compound  system  method  remark  reaction energy for separately adsorbed reactants and products [eV]
the reaction Mo(CH2CHCH2)Cp(CO)2* + O* → Mo(CH2CHCH2)Cp(CO)* + CO2* on Mo(321)  -  RPBE//rev-vdW-DF2  this method puts whole depositions too far uphill  0.21
reaction Ir(hfac)(CO)2* → Ir(hfac)(CO)* + CO* on Ir(211)  hfac: hexafluoroacetylacetonate  rev-vdW-DF2  this method puts whole depositions too far uphill  -0.77